{"formula": "Si: silicon with 1 Na added and 3 Si removed, in charge state −1, structure 49fe11", "xc": "r2SCAN", "net change in energy since the start [eV]": -0.81}